| crystal | case | theory | remark | result |
|---|---|---|---|---|
| Al(CH3CH(CH3)O)(CH3)2(g) + PH3(g) → Al(CH3CH(CH3)O)(CH3)(PH2)(g) + CH4(g) | - | transition-state theory with Eckart tunneling on ωB97M-V//ωB97X-D3(BJ) | this method missed its lab check on rates | log10 P_rxn (per collision, T = 100 °C, high-pressure limit) -20.7; log10 P_rxn (per collision, T = 200 °C, high-pressure limit) -17.6; log10 P_rxn (per collision, T = 300 °C, high-pressure limit) -15.4; log10 P_rxn (per collision, T = 400 °C, high-pressure limit) -13.8 |
| silyl-transfer reaction Ti(CH3)Cl3 + Si2Cl6 → Ti(SiCl3)(CH3)Cl2 + SiCl4 in the gas phase | - | transition-state theory with Eckart tunneling on ωB97M-V//ωB97X-D3(BJ) | not checked against measurements | log10 P_rxn (per collision, T = 100 °C, high-pressure limit) -35.7; log10 P_rxn (per collision, T = 200 °C, high-pressure limit) -29.5; log10 P_rxn (per collision, T = 300 °C, high-pressure limit) -25.5; log10 P_rxn (per collision, T = 400 °C, high-pressure limit) -22.6 |
| gas-phase abstraction Cu(P(CH3)3)Cp + NH2 → Cu(P(CH2)(CH3)2)Cp + NH3 | - | transition-state theory with Eckart tunneling on ωB97M-V//ωB97X-D3(BJ) | not checked against measurements; overstated, as the saddle lies below the reactants | log10 P_rxn (per collision, T = 100 °C, high-pressure limit) -4.4; log10 P_rxn (per collision, T = 200 °C, high-pressure limit) -4.4; log10 P_rxn (per collision, T = 300 °C, high-pressure limit) -4.5; log10 P_rxn (per collision, T = 400 °C, high-pressure limit) -4.5 |
| reaction of AlH(CH3)F with HF to form AlHF2 and CH4 in the gas phase | - | transition-state theory with Eckart tunneling on ωB97M-V//ωB97X-D3(BJ) | this method missed its lab check on rates; overstated, as the saddle lies below the reactants | log10 P_rxn (per collision, T = 100 °C, high-pressure limit) -1.2; log10 P_rxn (per collision, T = 200 °C, high-pressure limit) -1.7; log10 P_rxn (per collision, T = 300 °C, high-pressure limit) -2.1; log10 P_rxn (per collision, T = 400 °C, high-pressure limit) -2.3 |
| the gas-phase addition VOCl3 + Si2H6 → V(SiH3O)(SiH3)Cl3 | - | transition-state theory with Eckart tunneling on ωB97M-V//ωB97X-D3(BJ) | not checked against measurements; may be far slower at low pressure | log10 P_rxn (per collision, T = 100 °C, high-pressure limit) -21.8; log10 P_rxn (per collision, T = 200 °C, high-pressure limit) -18.4; log10 P_rxn (per collision, T = 300 °C, high-pressure limit) -16.2; log10 P_rxn (per collision, T = 400 °C, high-pressure limit) -14.6 |
| the gas-phase addition VOCl3 + BCl3 → V(BCl2O)Cl4 | - | transition-state theory with Eckart tunneling on ωB97M-V//ωB97X-D3(BJ) | not checked against measurements; may be far slower at low pressure | log10 P_rxn (per collision, T = 100 °C, high-pressure limit) -15.9; log10 P_rxn (per collision, T = 200 °C, high-pressure limit) -13.9; log10 P_rxn (per collision, T = 300 °C, high-pressure limit) -12.5; log10 P_rxn (per collision, T = 400 °C, high-pressure limit) -11.5 |
| gas-phase ligand metathesis Nb(N(CH3)2)5 + Al(CH3)3 → Nb(N(CH3)2)4(CH3) + Al(N(CH3)2)(CH3)2 | - | transition-state theory with Eckart tunneling on ωB97M-V//ωB97X-D3(BJ) | not checked against measurements; overstated, as the saddle lies below the reactants | log10 P_rxn (per collision, T = 100 °C, high-pressure limit) -5.2; log10 P_rxn (per collision, T = 200 °C, high-pressure limit) -5.9; log10 P_rxn (per collision, T = 300 °C, high-pressure limit) -6.3; log10 P_rxn (per collision, T = 400 °C, high-pressure limit) -6.6 |
| gas-phase protolysis AlH(CH3CH(CH3)O)(CH3) + H2 → AlH2(CH3CH(CH3)O) + CH4 | - | transition-state theory with Eckart tunneling on ωB97M-V//ωB97X-D3(BJ) | this method missed its lab check on rates | log10 P_rxn (per collision, T = 100 °C, high-pressure limit) -21.5; log10 P_rxn (per collision, T = 200 °C, high-pressure limit) -17.8; log10 P_rxn (per collision, T = 300 °C, high-pressure limit) -15.3; log10 P_rxn (per collision, T = 400 °C, high-pressure limit) -13.5 |
| reaction of SiH2IOCH3 with CH3OH to form SiH2(OCH3)2 and HI in the gas phase | - | transition-state theory with Eckart tunneling on ωB97M-V//ωB97X-D3(BJ) | this method missed its lab check on rates | log10 P_rxn (per collision, T = 100 °C, high-pressure limit) -11.1; log10 P_rxn (per collision, T = 200 °C, high-pressure limit) -10.0; log10 P_rxn (per collision, T = 300 °C, high-pressure limit) -9.2; log10 P_rxn (per collision, T = 400 °C, high-pressure limit) -8.7 |
| the gas-phase protolysis Ru(acac)3 + HCl → Ru(acac)2Cl + Hacac | Hacac: acetylacetone (enol), acac: acetylacetonate | transition-state theory with Eckart tunneling on ωB97M-V//ωB97X-D3(BJ) | this method missed its lab check on rates | log10 P_rxn (per collision, T = 100 °C, high-pressure limit) -15.3; log10 P_rxn (per collision, T = 200 °C, high-pressure limit) -13.0; log10 P_rxn (per collision, T = 300 °C, high-pressure limit) -11.6; log10 P_rxn (per collision, T = 400 °C, high-pressure limit) -10.5 |
| gas-phase reaction MoCp2 + Si(OH)2(OSiH3)2 → MoH(OSi(OH)(OSiH3)2)Cp2 | second reactant: a molecular model of a geminal silanol; surface modeled: silica | transition-state theory with Eckart tunneling on ωB97M-V//ωB97X-D3(BJ) | not checked against measurements; needs a change of spin, so may be far slower; another path, which needs no crossing of spins, may set the rate | log10 of the fraction of collisions leading to reaction at 100 °C (singlet path, high-pressure limit) -11.8; log10 of the fraction of collisions leading to reaction at 200 °C (singlet path, high-pressure limit) -11.1; log10 of the fraction of collisions leading to reaction at 300 °C (singlet path, high-pressure limit) -10.6; log10 of the fraction of collisions leading to reaction at 400 °C (singlet path, high-pressure limit) -10.2 |
| gas-phase oxidative addition Ir(MeCp) + H2S → IrH(MeCp)(SH) | - | transition-state theory with Eckart tunneling on ωB97M-V//ωB97X-D3(BJ) | this method missed its lab check on rates; in ωB97M-V at 300 °C it's limited by collisions, so only an upper bound; needs a change of spin, so may be far slower; overstated, as the saddle lies below the reactants; may be far slower at low pressure; strong spin-orbit coupling is left out | log10 reaction probability per collision (100 °C, triplet channel, high-pressure limit) 0.0; log10 reaction probability per collision (200 °C, triplet channel, high-pressure limit) 0.0; log10 reaction probability per collision (300 °C, triplet channel, high-pressure limit) 0.0; log10 reaction probability per collision (400 °C, triplet channel, high-pressure limit) 0.0 |
| gas-phase insertion NbH3Cp2 + SiF2 → NbH2(SiHF2)Cp2 | - | transition-state theory with Eckart tunneling on ωB97M-V//ωB97X-D3(BJ) | this method missed its lab check on rates; overstated, as the saddle lies below the reactants; may be far slower at low pressure | log10 P_rxn (per collision, T = 100 °C, high-pressure limit) -6.3; log10 P_rxn (per collision, T = 200 °C, high-pressure limit) -6.2; log10 P_rxn (per collision, T = 300 °C, high-pressure limit) -6.1; log10 P_rxn (per collision, T = 400 °C, high-pressure limit) -6.0 |
| ligand redistribution WHBr4(g) + SiH4(g) → WH2Br3(g) + SiH3Br(g) | - | transition-state theory with Eckart tunneling on ωB97M-V//ωB97X-D3(BJ) (ωB97X-V for some structures) | not checked against measurements; strong spin-orbit coupling is left out | log10 P_rxn (per collision, T = 100 °C, high-pressure limit) -10.8; log10 P_rxn (per collision, T = 200 °C, high-pressure limit) -9.4; log10 P_rxn (per collision, T = 300 °C, high-pressure limit) -8.5; log10 P_rxn (per collision, T = 400 °C, high-pressure limit) -7.8 |
| reaction of Rh(NH2)2F4 with NH3 to form Rh(NH2)3F3 and HF in the gas phase | - | transition-state theory with Eckart tunneling on ωB97M-V//ωB97X-D3(BJ) | this method missed its lab check on rates; needs a change of spin, so may be far slower | log10(k/k_coll) at 100 °C, quartet path, high-pressure limit -6.9; log10(k/k_coll) at 200 °C, quartet path, high-pressure limit -6.2; log10(k/k_coll) at 300 °C, quartet path, high-pressure limit -5.7; log10(k/k_coll) at 400 °C, quartet path, high-pressure limit -5.3 |
| gas-phase abstraction from MoCl4 by GeH3 to form MoCl3 and GeH3Cl | - | transition-state theory with Eckart tunneling on ωB97M-V//ωB97X-D3(BJ) | not checked against measurements; overstated, as the saddle lies below the reactants | log10 P_rxn (per collision, T = 100 °C, high-pressure limit) -0.8; log10 P_rxn (per collision, T = 200 °C, high-pressure limit) -1.6; log10 P_rxn (per collision, T = 300 °C, high-pressure limit) -2.1; log10 P_rxn (per collision, T = 400 °C, high-pressure limit) -2.4 |
| gas-phase abstraction by Cl from Ir(N,N'-dimethylacetamidinate)(CO)2, giving Ir(CH3NC(CH3)NCH2)(CO)2 + HCl | Me-amd: N,N'-dimethylacetamidinate | transition-state theory with Eckart tunneling on ωB97M-V//ωB97X-D3(BJ) | not checked against measurements; in ωB97M-V at 300 °C it's limited by collisions, so only an upper bound; overstated, as the saddle lies below the reactants; the pair may be trapped as a complex | log10 P_rxn (per collision, T = 100 °C, high-pressure limit) 0.0; log10 P_rxn (per collision, T = 200 °C, high-pressure limit) 0.0; log10 P_rxn (per collision, T = 300 °C, high-pressure limit) -0.2; log10 P_rxn (per collision, T = 400 °C, high-pressure limit) -0.4 |
| Sc(N(CH3)2)3 + SiH4 → Sc(N(CH3)2)2(SiH3) + HN(CH3)2 (silylation, gas phase) | - | transition-state theory with Eckart tunneling on ωB97M-V//ωB97X-D3(BJ) | not checked against measurements | log10 P_rxn (per collision, T = 100 °C, high-pressure limit) -11.1; log10 P_rxn (per collision, T = 200 °C, high-pressure limit) -9.2; log10 P_rxn (per collision, T = 300 °C, high-pressure limit) -8.1; log10 P_rxn (per collision, T = 400 °C, high-pressure limit) -7.3 |
| the gas-phase ligand exchange Si(CH3)3(OCH3) + Al(CH3)3 → Si(CH3)4 + Al(CH3O)(CH3)2 | - | transition-state theory with Eckart tunneling on ωB97M-V//ωB97X-D3(BJ) | not checked against measurements | log10 P_rxn (per collision, T = 100 °C, high-pressure limit) -14.2; log10 P_rxn (per collision, T = 200 °C, high-pressure limit) -12.7; log10 P_rxn (per collision, T = 300 °C, high-pressure limit) -11.7; log10 P_rxn (per collision, T = 400 °C, high-pressure limit) -11.0 |
| gas-phase silylation Rh(EtCp)(cod) + SiH4 → Rh(SiH3)(cod) + EtCpH | EtCpH: 1-ethylcyclopentadiene, cod: 1,5-cyclooctadiene | transition-state theory with Eckart tunneling on ωB97M-V//ωB97X-D3(BJ) | not checked against measurements; part of the path wasn't followed, so the barrier may be higher; a lower saddle may exist | log10 P_rxn (per collision, T = 100 °C, high-pressure limit) -24.5; log10 P_rxn (per collision, T = 200 °C, high-pressure limit) -20.1; log10 P_rxn (per collision, T = 300 °C, high-pressure limit) -17.2; log10 P_rxn (per collision, T = 400 °C, high-pressure limit) -15.2 |
| ligand redistribution InH(CH3)2(g) + SiH4(g) → InH2(CH3)(g) + SiH3CH3(g) | - | transition-state theory with Eckart tunneling on ωB97M-V//ωB97X-D3(BJ) | not checked against measurements | log10 P_rxn (per collision, T = 100 °C, high-pressure limit) -22.3; log10 P_rxn (per collision, T = 200 °C, high-pressure limit) -18.5; log10 P_rxn (per collision, T = 300 °C, high-pressure limit) -16.0; log10 P_rxn (per collision, T = 400 °C, high-pressure limit) -14.2 |
| the gas-phase abstraction Cu(iPr-amd) + NH2 → Cu(CH3CH(CH3)NC(CH3)NC(CH3)CH3) + NH3 | iPr-amd: N,N'-diisopropylacetamidinate | transition-state theory with Eckart tunneling on ωB97M-V//ωB97X-D3(BJ) | not checked against measurements; in ωB97M-V at 300 °C it's limited by collisions, so only an upper bound; overstated, as the saddle lies below the reactants | log10 P_rxn (per collision, T = 100 °C, high-pressure limit) 0.0; log10 P_rxn (per collision, T = 200 °C, high-pressure limit) 0.0; log10 P_rxn (per collision, T = 300 °C, high-pressure limit) 0.0; log10 P_rxn (per collision, T = 400 °C, high-pressure limit) 0.0 |
| ligand redistribution WH2Br3(g) + AlH3(g) → WH3Br2(g) + AlH2Br(g) | - | transition-state theory with Eckart tunneling on ωB97M-V//ωB97X-D3(BJ) | not checked against measurements; in ωB97M-V at 300 °C it's limited by collisions, so only an upper bound; overstated, as the saddle lies below the reactants; the pair may be trapped as a complex; strong spin-orbit coupling is left out | log10 P_rxn (per collision, T = 100 °C, high-pressure limit) 0.0; log10 P_rxn (per collision, T = 200 °C, high-pressure limit) 0.0; log10 P_rxn (per collision, T = 300 °C, high-pressure limit) 0.0; log10 P_rxn (per collision, T = 400 °C, high-pressure limit) 0.0 |
| gas-phase oxidative addition Ru(cymene) + CH3OH → RuH(cymene)(CH3O) | cymene: p-cymene | transition-state theory with Eckart tunneling on ωB97M-V//ωB97X-D3(BJ) (ωB97X-V for some structures) | this method missed its lab check on rates; needs a change of spin, so may be far slower; another path, which needs no crossing of spins, may set the rate; may be far slower at low pressure | log10 of the fraction of collisions leading to reaction at 100 °C (singlet path, high-pressure limit) -6.3; log10 of the fraction of collisions leading to reaction at 200 °C (singlet path, high-pressure limit) -6.4; log10 of the fraction of collisions leading to reaction at 300 °C (singlet path, high-pressure limit) -6.5; log10 of the fraction of collisions leading to reaction at 400 °C (singlet path, high-pressure limit) -6.5 |